First-principles data

compound, case, theory, remark, result
exchange reaction C2H4O2 + [NbO(OH)4(H2O)]⁻ ⇌ H2O + [NbO(C2H3O2)(OH)3(H2O)]⁻ in aq. solution, "ligand, in any protonation state: acetate", ωB97M-V/SMD//B3LYP-D4 with 12 explicit outer waters plus a DLPNO-CCSD(T) correction found without them, "not checked against measurements, and ωB97M-V/SMD's mean absolute error on binding constants is 1.8 log units", log_10 K (25 °C) 4.8
the aqueous equilibrium [SiO(OH)3]⁻ + C4H6O6 ⇌ [Si(C4H4O6)(OH)3]⁻ + H2O, "ligand, in any protonation state: L-tartrate", ωB97M-V/SMD//B3LYP-D4 with no outer waters, "not checked against measurements, and ωB97M-V/SMD's mean absolute error on binding constants is 8.1 log units", log_10 K (25 °C) 10.8; ΔG° of reaction at 25 °C -61.7 kJ/mol
the aqueous equilibrium [Sb(OH)6]⁻ + H2O2 ⇌ [Sb(HO2)(OH)5]⁻ + H2O, "ligand, in any protonation state: peroxide", DLPNO-CCSD(T)/CBS//B3LYP-D4 plus ωB97M-V/SMD solvation with no outer waters, "not checked against measurements, and ωB97M-V/SMD's mean absolute error on binding constants is 8.1 log units", log_10 K (25 °C) -0.2
exchange reaction HF + [TeOF4(OH)]⁻ ⇌ H2O + [TeOF5]⁻ in aq. solution, -, ωB97M-V/SMD//B3LYP-D4 with no outer waters, "not checked against measurements, and ωB97M-V/SMD's mean absolute error on binding constants is 8.1 log units", log_10 K (25 °C) 1.1; ΔG° of reaction at 25 °C -6.4 kJ/mol
the aqueous equilibrium [HfF2(OH)4]²⁻ + HF ⇌ [HfF3(OH)3]²⁻ + H2O, -, ωB97M-V/SMD//B3LYP-D4 with no outer waters, "not checked against measurements, and ωB97M-V/SMD's mean absolute error on binding constants is 8.1 log units", log_10 K (25 °C) 12.2; ΔG° of reaction at 25 °C -69.4 kJ/mol
the aqueous equilibrium [WO(C6H4O2)(OH)2(H2O)] + C6H6O2 ⇌ [WO(C6H4O2)(C6H5O2)(OH)] + 2 H2O, "ligand, in any protonation state: catecholate", PBE0-D3(BJ)/SMD//B3LYP-D4 with no outer waters, "not checked against measurements, and ωB97M-V/SMD's mean absolute error on binding constants is 8.1 log units", log_10 K (25 °C) 0.8
the aqueous equilibrium [As(OH)3] + C2H5NO2 ⇌ [As(C2H4NO2)(OH)2] + H2O, "ligand, in any protonation state: glycinate", DLPNO-CCSD(T)/CBS//B3LYP-D4 plus ωB97M-V/SMD solvation with no outer waters, "not checked against measurements, and ωB97M-V/SMD's mean absolute error on binding constants is 8.1 log units", log_10 K (25 °C) -6.4
ligand-exchange equilibrium [Si(OH)4] + C6H6O ⇌ [Si(C6H5O)(OH)3] + H2O in water, "ligand, in any protonation state: phenolate", DLPNO-CCSD(T)/CBS//B3LYP-D4 plus ωB97M-V/SMD solvation with no outer waters, "not checked against measurements, and ωB97M-V/SMD's mean absolute error on binding constants is 8.1 log units", log_10 K (25 °C) -3.5
ligand-exchange equilibrium [Hf(OH)4(H2O)2] + NH3 ⇌ [Hf(NH3)(OH)4(H2O)] + H2O in water, -, ωB97M-V/SMD//B3LYP-D4 with 12 explicit outer waters, "not checked against measurements, and ωB97M-V/SMD's mean absolute error on binding constants is 1.8 log units", log_10 K (25 °C) 2.1; ΔG° of reaction at 25 °C -12.1 kJ/mol
exchange reaction C6H8O7 + [SiO(OH)3]⁻ ⇌ H2O + [Si(C6H6O7)(OH)3]⁻ in aq. solution, "ligand, in any protonation state: citrate", PBE0-D3(BJ)/SMD//B3LYP-D4 with 12 explicit outer waters, "not checked against measurements, and ωB97M-V/SMD's mean absolute error on binding constants is 1.8 log units", log_10 K (25 °C) 2.9
aqueous-phase addition reaction [SiO2(OH)2]²⁻ + C3H4O4 → [Si(C3H2O4)(OH)4]²⁻, "ligand, in any protonation state: malonate", ωB97M-V/SMD//B3LYP-D4 with no outer waters, "not checked against measurements, and ωB97M-V/SMD's mean absolute error on binding constants is 8.1 log units", log_10 K (25 °C) 20.5; ΔG° of reaction at 25 °C -117.0 kJ/mol
reaction [Ti(OH)4(H2O)2] + C4H7NO4 ⇌ [Ti(C4H6NO4)(OH)3(H2O)] + 2 H2O in aqueous solution, "ligand, in any protonation state: L-aspartate", LC-ωPBE-D3(BJ)/SMD//B3LYP-D4 with no outer waters, "not checked against measurements, and ωB97M-V/SMD's mean absolute error on binding constants is 8.1 log units", log_10 K (25 °C) 7.6
the aqueous equilibrium [ZrF(OH)(H2O)6]²⁺ + HF ⇌ [ZrF2(H2O)6]²⁺ + H2O, -, ωB97M-V/SMD//B3LYP-D4 with no outer waters, "not checked against measurements, and ωB97M-V/SMD's mean absolute error on binding constants is 8.1 log units", log_10 K (25 °C) 9.5; ΔG° of reaction at 25 °C -54.3 kJ/mol
reaction [PtCl4(OH)2]²⁻ + Cl⁻ + H⁺ ⇌ [PtCl5(OH)]²⁻ + H2O in aqueous solution, -, PBE0-D3(BJ)/SMD//B3LYP-D4 with no outer waters and a literature proton hydration energy, "not checked against measurements, and ωB97M-V/SMD's mean absolute error on binding constants is 8.1 log units", log_10 K (25 °C) 14.7
aqueous-phase addition reaction [WO4]²⁻ + C2H5NO2 → [WO3(C2H4NO2)(OH)]²⁻, "ligand, in any protonation state: glycinate", DLPNO-CCSD(T)/CBS//B3LYP-D4 plus ωB97M-V/SMD solvation with no outer waters, "not checked against measurements, and ωB97M-V/SMD's mean absolute error on binding constants is 8.1 log units", log_10 K (25 °C) -0.9
exchange reaction H2O2 + [MoO2(O2)(OH)]⁻ ⇌ H2O + [MoO(O2)2(OH)]⁻ in aq. solution, "ligand, in any protonation state: peroxide", ωB97M-V/SMD//B3LYP-D4 with no outer waters, "not checked against measurements, and ωB97M-V/SMD's mean absolute error on binding constants is 8.1 log units", log_10 K (25 °C) 4.5; ΔG° of reaction at 25 °C -25.9 kJ/mol
reaction [Ti(OH)4(H2O)2] + C6H5NO2 ⇌ [Ti(C6H4NO2)(OH)3(H2O)] + 2 H2O in aqueous solution, "ligand, in any protonation state: picolinate", PBE0-D3(BJ)/SMD//B3LYP-D4 with no outer waters, "not checked against measurements, and ωB97M-V/SMD's mean absolute error on binding constants is 8.1 log units", log_10 K (25 °C) 10.5
aqueous equilibrium [TiOCl2(OH)2(H2O)]²⁻ + Cl⁻ + H⁺ ⇌ [TiOCl3(OH)]²⁻ + 2 H2O, -, r²SCAN-D4/SMD//B3LYP-D4 with 12 explicit outer waters, "not checked against measurements, and ωB97M-V/SMD's mean absolute error on binding constants is 1.8 log units; a species often fell apart among outer waters", log_10 K (25 °C) -2.1
ligand-exchange equilibrium [Si(C2H4NO2)(OH)3] + C2H5NO2 ⇌ [Si(C2H4NO2)2(OH)2] + H2O in water, "ligand, in any protonation state: glycinate", r²SCAN-D4/SMD//B3LYP-D4 with no outer waters, "not checked against measurements, and ωB97M-V/SMD's mean absolute error on binding constants is 8.1 log units", log_10 K (25 °C) 0.4
ligand-exchange equilibrium [BF2(OH)(H2O)] + HF ⇌ [BF3(H2O)] + H2O in water, -, r²SCAN-D4/SMD//B3LYP-D4 with no outer waters, "not checked against measurements, and ωB97M-V/SMD's mean absolute error on binding constants is 8.1 log units", log_10 K (25 °C) 5.8
ligand-exchange equilibrium [GeF2(OH)2(H2O)2] + HF ⇌ [GeF3(OH)(H2O)2] + H2O in water, -, DLPNO-CCSD(T)/CBS//B3LYP-D4 plus ωB97M-V/SMD solvation with no outer waters, "not checked against measurements, and ωB97M-V/SMD's mean absolute error on binding constants is 8.1 log units", log_10 K (25 °C) 6.0
[Sb(OH)3](aq) + NH3 ⇌ [Sb(NH3)(OH)3](aq), -, DLPNO-CCSD(T)/CBS//B3LYP-D4 plus ωB97M-V/SMD solvation with no outer waters, "not checked against measurements, and ωB97M-V/SMD's mean absolute error on binding constants is 8.1 log units", log_10 K (25 °C) -3.5
reaction [NbOCl(OH)3(H2O)]⁻ + Cl⁻ + H⁺ ⇌ [NbOCl2(OH)2(H2O)]⁻ + H2O in aqueous solution, -, DLPNO-CCSD(T)/CBS//B3LYP-D4 plus ωB97M-V/SMD solvation with no outer waters and a literature proton hydration energy, "not checked against measurements, and ωB97M-V/SMD's mean absolute error on binding constants is 8.1 log units", log_10 K (25 °C) 10.6
the aqueous equilibrium [B(OH)3] + C2H4O2 ⇌ [B(C2H3O2)(OH)2] + H2O, "ligand, in any protonation state: acetate", PBE0-D3(BJ)/SMD//B3LYP-D4 with 12 explicit outer waters, "not checked against measurements, and ωB97M-V/SMD's mean absolute error on binding constants is 1.8 log units", log_10 K (25 °C) -6.7